DFT results

zirconium-terminated CrB-type ZrAl(010) with an atomically flat, uncontaminated surface, cut with its top layer 0.96 Å above the next (Al) layer, primitive surface cell
functional: PBEsol + Boltzmann transport
remark: the same calculation in r2SCAN missed its lab check on pure metals
1 − p, with p the Fuchs specularity parameter (0 for specular reflection): 0.090
Δρ·d per surface, thick-film limit, averaged over current directions: 1.81 μΩ cm nm
thickness-normalized surface resistivity contribution, Δρ·t per surface, thick film, [100] current direction: 0.35 μΩ cm nm
thickness-normalized surface resistivity contribution, Δρ·t per surface, thick film, [001] current direction: 3.28 μΩ cm nm
non-specularity 1 − p of electron scattering, unrelaxed geometry (0 if specular): 0.081
thickness-normalised excess resistivity Δρ·d for one surface of a thick film, 100% diffuse scattering: 20.09 μΩ cm nm

atomic Cl adsorbed on Ir(111), with a quarter layer of O in fcc hollows (2×2), coverage 0.98 per nm²
functional: r2SCAN+rVV10
shortest Cl(adsorbate)-Ir(surface) bond length: 2.29 Å

4L-MoS₂ with an AbA–BcB–CaC–AbA stacking sequence, sites lettered from the bottom, anions in capitals, doped by two symmetric gates, carriers at 300 K, atoms held fixed
functional: rev-vdW-DF2
remark: not checked against measurements; rough if the carriers fill a light pocket
Fermi level position with respect to the VBM for 3×10¹³ holes/cm²: -84 meV
Fermi level position with respect to the VBM for 1×10¹³ holes/cm²: -19 meV
Fermi level position with respect to the VBM for 0.3×10¹³ holes/cm²: 23 meV
EF − E_CBM at an electron doping of 0.3×10¹³ cm⁻²: -75 meV
EF − E_CBM at an electron doping of 1×10¹³ cm⁻²: -42 meV
EF − E_CBM at an electron doping of 3×10¹³ cm⁻²: -11 meV

fluorine incorporated in place of oxygen in a low-density amorphous InGaZnO₄ network (mass density 5.53 g/cm³), charge -1, as a fluoride ion, with two electrons trapped near it, with F bonded to Zn at 2.02 Å, In at 2.22 Å
functional: r2SCAN meta-GGA
remark: a learned potential made the glass; in a larger cell the conduction band may take its electrons
highest harmonic LVM wavenumber of the defect in a rigid host: 331 cm⁻¹
net Bader charge of that fluorine atom: -0.81 e

hydroxylated m-ZrO₂(1̄11) surface (4.5 bridging OH/nm²), reaction HfI4 → HfI3* + I*, 1.33 nm² cell
functional: rev-vdW-DF2//r2SCAN+rVV10
remark: r2SCAN+rVV10 missed its lab check on barriers
transition-state energy referenced to the reactants at infinite separation: -2.34 eV

amorphous silicon oxyfluoride (SiOF) whose F atomic fraction is 7% (represented by Si₃₆F₈O₆₈), reaction Si-F + HBr → Si-Br + HF of one molecule with one Si-F bond, at the bond with the lowest transition state found
functional: r2SCAN+rVV10
remark: barely checked against measurements; the glass is a bond-switching model; probably about 0.2 eV too low, to judge by coupled cluster on molecules
activation barrier ΔE‡ referenced to the molecule's most stable precursor state at the bond: 1.81 eV

a (111) superlattice of perovskite SrTiO3 and CaHfO3, 3 and 1 cation planes in turn, stress-free, space group R3, pseudocubic axes a ≤ b ≤ c
functional: DFT-LDA
remark: not checked against measurements; omits the quantum motion that keeps real SrTiO3 non-polar
average polar displacement of Ti along a: 0.059 Å
b component of the average Ti polar displacement: 0.059 Å
average polar shift of Ti in the c direction: 0.059 Å

one hydrogen atom introduced into the amorphous MoN structure, in one cell, at the highest saddle of the easiest endless path, with nearby atoms N 1.39, Mo 1.91, Mo 1.91 Å away, without zero-point energy
functional: PBEsol on rescaled r2SCAN geometries
remark: not checked against measurements; an unconverged hop may be higher; for H in metallic glasses such barriers are mostly above the measured ones; a learned potential made the glass
Ea for permeation from H₂(g) per atom: 0.61 eV
diffusion barrier: 1.21 eV

amorphous In-Ga-Zn oxide (In:Ga:Zn = 2:1:1), Ga atom (bonded to 4 O at 1.83 to 1.91 Å), defect-free, quenched sample 4
functional: LAK on r2SCAN geometries
remark: such values missed their lab check; a learned potential made the glass
⁷¹Ga quadrupolar coupling constant C_Q: 17.4 MHz

Si-N bond breaking by H2O (aqueous, Si3N4 cluster model Si(NHSiH₃)(OH)₂-NHSiH₃), 3 further explicit waters, in pure water, associative path
functional: ωB97M-V/SMD//B3LYP-D4
remark: this method missed its lab check; ωB97M-V's Si-N barriers are far below those from measured etch rates
largest free energy barrier at 25 °C measured from the reactants or any preceding minimum: 93.8 kJ/mol
log10 k (Eyring, per bond, k in s⁻¹, 25 °C, pure water): -3.6

ZrO₂:(Y,Ta) in the polar Pca2₁ phase, on 6.25% and 6.25% of cation sites respectively, clamped to the polar phase's (001) plane at -2% biaxial strain, in its own lowest orientation, one quasi-random Zr28Y2Ta2O64 cell
functional: r2SCAN+rVV10
remark: not checked against measurements
energy above the polar Pca2_1 film: -23.0 meV per formula unit

borophosphosilicate glass with a 3:2:14 molar ratio of boron to phosphorus to silicon (model composition Si₂₈B₆P₄O₇₅), one HCl molecule, at one cell's lowest site, centred 3.07 Å from the nearest atom of the undisturbed glass, closest contact H to O 1.88 Å, at rest
functional: r2SCAN+rVV10
remark: the glass is a bond-switching model; for the intact gas, which may also react with the glass
highest harmonic frequency of the guest (host atoms fixed): 2710 cm⁻¹
2nd highest guest harmonic frequency in the frozen-host approximation: 520 cm⁻¹
ω_harm of the guest (3rd highest mode, fixed host): 370 cm⁻¹
4th highest harmonic frequency of the guest (host atoms fixed): 130 cm⁻¹
5th highest harmonic frequency of the guest (host atoms fixed): 110 cm⁻¹
6th highest harmonic frequency of the guest (host atoms fixed): 80 cm⁻¹

adsorbate-free cubic-phase TaN(100) with structural distortion, surface Ta atom (bonded to 5 N, and to Cl of the adsorbate; 0.6 Å below the adsorbate-free surface's top heavy atom) beside reacted ClF3 (split into Cl (on Ta) and 3 × F (on Ta)), coverage 0.65 per nm²
functional: r2SCAN ΔSCF on r2SCAN+rVV10 geometries
remark: its lab check passed, but had no case like this; the thin slab distorts; the surface is metastable, as it has a lower form; the slab is probably too thin, so it may be 0.4 eV off; its calibration, in a metal, may not carry over; other products may be lower
Ta 4f7/2 binding energy (referenced to the Fermi level, calibrated to one measured line): 24.20 eV

Ru(0001) slab with an ordered (2×2) overlayer of O adatoms in threefold hcp positions (¼ monolayer), C atom (in C2H6N; bonded to 3 H and N; C-N 1.46 Å) of the adsorbed product of the step Ti(NMe2)4 → Ti(NMe2)3* + NMe2*, coverage 0.99 per nm²
functional: r2SCAN ΔSCF on r2SCAN+rVV10 geometries
remark: not checked against measurements; the product may have lower forms
C 1s BE shift vs. C bonded to 3 H and N in Ti(NMe2)4(g) (adsorbate-free surface WF added): -0.15 eV
initial-state part of the C 1s shift (relative to C bonded to 3 H and N in gaseous Ti(NMe2)4, after adding the adsorbate-free surface's work function): 2.34 eV
final-state (screening) part of the C 1s shift (relative to C bonded to 3 H and N in gaseous Ti(NMe2)4, after adding the adsorbate-free surface's work function): -2.49 eV

Si, Zn at a substitutional site adjacent to As at a substitutional site, charge +1, spin 1, about C3v symmetry, nucleus: Si with 3 Si at 2.33 to 2.35 Å and 1 Zn at 2.44 Å, 2.44 Å from the atom with the most spin, mean of 3 alike
functional: r2SCAN on HSE06 geometries
remark: the ground state is unsure; probably depends on the cell's size
site spin magnetisation (Voronoi-cell integration): 0.166 electrons

the gas-phase reaction TaCl4(OH) → TaCl4 + OH
functional: CCSD(T)//PBE0-D3(BJ)
remark: not checked against measurements
bond dissociation enthalpy (BDE) at 298 K: 423.2 kJ/mol

gas-phase dissociative ionization e⁻ + HNiPr2 → NHiPr⁺ (rearranged) + iPr + 2 e⁻, parent molecule: diisopropylamine
functional: r2SCAN-D4//ωB97X-D3(BJ)
thermochemical threshold at 0 K: 7.91 eV

gas-phase dissociation HfCl2(OMe) → HfCl(OMe) + Cl
functional: PBE0-D3(BJ)//ωB97X-D3(BJ)
remark: not checked against measurements; the spin-orbit correction may lower a closed shell slightly too much
bond dissociation energy at 0 K: 5.28 eV

gas-phase dissociation BMe2(PH3) → BMe2 + PH3
functional: CCSD(T)//ωB97X-D3(BJ)
remark: not checked against measurements
bond dissociation energy at 0 K: 0.88 eV

cubic diamond (C), Zn at a substitutional site, charge -2, atom: C with 3 C at 1.49 Å and 1 Zn at 1.79 Å, 1.8 Å from the defect
functional: HSE06 ΔSCF on r2SCAN geometries
remark: such values missed their lab check
binding-energy shift of the C 1s photoemission peak from its position in the defect-free material: -4.35 eV

gaseous SnCl3(OCH2CF3), name: trichloro(2,2,2-trifluoroethoxo)tin
functional: binary-encounter-Bethe (BEB) theory on Hartree-Fock orbitals with an ωB97M-V threshold
remark: not checked against measurements
total electron ionization (EI) cross-section maximum: 18.8 Å²
E(σ_max) for electron-impact ionization: 86 eV

monoclinic (P21/c) ZrO2 with Zn on 6.25% of the cation sites and compensating vacancies on 3.12% of the O sites, stress-free, one quasi-random Zr30Zn2O62 cell
functional: HSE06 hybrid DFT
remark: not checked against measurements
pseudocubic short-axis length: 5.158 Å
intermediate edge length of the pseudocubic cell: 5.181 Å
longest pseudocubic lattice constant: 5.321 Å

reaction AlH(EtCp)* → Al(EtCp)* + H* on Al-terminated RuAl(100)
functional: optB88-vdW//rev-vdW-DF2
remark: this method puts whole depositions too far uphill
reaction energy relative to isolated adsorbed species, without coadsorbate interactions: 0.58 eV

SiO₂ in P3₁21, α-quartz structure, in uniaxial strain normal to (0001), lateral lattice held
functional: DFT (PBEsol)
σ_true (tension, ε = 48%): 43.2 GPa

amorphous In-Ga oxide (In:Ga = 2:1), In atom (bonded to 5 O; 3.72 Å from the defect) at interstitial H (charge -1; as H on metal; nearest metals In at 1.8 Å, In at 2.2 Å, In at 2.5 Å, In at 3.0 Å and In at 3.2 Å)
functional: r2SCAN meta-GGA
remark: such values missed their lab check, which had only other elements; a learned potential made the glass; usually not the lowest form at this charge; includes a lasting rearrangement of the glass
¹¹⁵In nuclear quadrupole coupling constant (C_Q): -210 MHz
EFG asymmetry parameter η: 0.69

Y in place of Hf paired with a vacancy of O at the 180° domain wall on (010) in polar orthorhombic (Pca21) HfO2, with the tetragonal pattern kept and the polar layers in register, charge +1, defect at (0, 0, 0) and (-0.25, -0.25, -0.25) of the non-polar parent's cell, 3-fold O site, one defect per 53 Å² of wall, wall moving with oxygen staying in its cation tetrahedron
functional: r2SCAN+rVV10
remark: not checked against measurements
pristine-wall migration barrier for the same area of wall: 0.264 eV

gas-phase dissociative ionization e⁻ + BH2(NMe2) → BH2 + NMe2⁺ + 2 e⁻
functional: r2SCAN-D4//ωB97X-D3(BJ)
remark: not checked against measurements; a ground state's spin is unsure; the ion is taken intact, though it has a lower isomer
thermochemical threshold at 0 K: 13.93 eV

amorphous Ga-Zn oxide (Ga:Zn = 2:1), Zn atom (bonded to 4 O; 2.54 Å from the defect) at interstitial H (charge +1; as a hydroxyl; nearest metals Zn at 2.2 Å, Zn at 2.4 Å, Zn at 2.5 Å, Ga at 2.7 Å and Zn at 2.9 Å)
functional: HSE06 on r2SCAN geometries
remark: such values missed their lab check; a learned potential made the glass
QCC C_Q for Zn-67: 23.4 MHz

monoclinic (P21/c) ZrO2 with Gd on 12.5% of the cation sites, Si on 6.25% of the cation sites and compensating vacancies on 3.12% of the O sites, stress-free, one quasi-random Zr26Gd4Si2O62 cell
functional: r2SCAN+rVV10
remark: not checked against measurements; the polar phase is strongly distorted
total energy difference with respect to the polar Pca2_1 polymorph: 10.0 meV per formula unit

single gas-phase pair of neutral V and Cr atoms, lowest electronic state found, classical scattering by the repulsive part of the potential, Cr striking V at rest, by laboratory energy
functional: scalar-relativistic r2SCAN
remark: not checked against measurements
nuclear stopping power per unit atomic number density at 202 eV: 279 eV Å²
nuclear stopping power per unit atomic number density at 606 eV: 533 eV Å²
nuclear stopping power per unit atomic number density at 2021 eV: 994 eV Å²
nuclear stopping power per unit atomic number density at 6062 eV: 1480 eV Å²

gaseous Rh(O2CH)3, name: tris(formato)rhodium
functional: ωB97X-D3(BJ)
Rh(center)–O(ligand) distance: 2.049 Å
minimum bond angle θ(O–Rh–O): 64 deg
maximum O–Rh–O valence angle: 165 deg

the reaction CH3CH(CH3)NCH2* → CH3CH(CH3)NCH* + H* on Ni(111)
functional: optB88-vdW//rev-vdW-DF2
remark: not checked against measurements
reaction energy relative to isolated adsorbed species, without coadsorbate interactions: -0.40 eV